{"formula": "monoclinic Mg₈Ag₂In", "sg": "C2/m, no. 12", "xc": "r2SCAN", "unscreened Drude plasma energy [eV]": 5.88, "lowest unscreened intraband plasma energy over electric-field directions [eV]": 5.35, "lowest plasmon energy [eV]": 10.38, "−ε′/ε″ (633 nm)": 1.7, "solar absorptance at zero transmittance [%]": 16, "visible light transmission (VLT) through a 10 nm film [%]": 22}
{"formula": "tetragonal Y₂IrPd₃Ge₄", "sg": "P-4m2, no. 115", "xc": "r2SCAN", "unscreened Drude plasma energy [eV]": 4.64, "lowest unscreened intraband plasma energy over electric-field directions [eV]": 4.27, "lowest plasmon energy [eV]": 15.54, "−ε′/ε″ (633 nm)": 0.47, "solar absorptance at zero transmittance [%]": 42, "visible light transmission (VLT) through a 10 nm film [%]": 34}
{"formula": "YMg4In2", "sg": "P42/mnm", "xc": "r2SCAN", "unscreened Drude plasma energy [eV]": 3.73, "lowest plasmon energy [eV]": 11.64, "−ε′/ε″ (633 nm)": 0.35, "solar absorptance at zero transmittance [%]": 35, "visible light transmission (VLT) through a 10 nm film [%]": 20, "hyperbolic spectral bandwidth Δ(ħω) [eV]": 0.00}
{"formula": "Ca6Ag5Sb", "sg": "Immm", "xc": "r2SCAN", "unscreened Drude plasma energy [eV]": 3.59, "lowest unscreened intraband plasma energy over electric-field directions [eV]": 2.90, "lowest plasmon energy [eV]": 10.31, "−ε′/ε″ (633 nm)": 0.36, "solar absorptance at zero transmittance [%]": 40, "visible light transmission (VLT) through a 10 nm film [%]": 40}